DFT results

Within PBEsol, a defect pair of sulfur at a substitutional site and carbon at a substitutional site in diamond-cubic germanium (No. 227) (at the measured lattice, charge 0, C3v symmetry) is found to have an average C–Ge bond length (3 bonds of the defect C, 64-site supercell, single k-point) of 1.947 Å and an average S–Ge bond length (3 bonds of the defect S, 64-site supercell, single k-point) of 2.408 Å.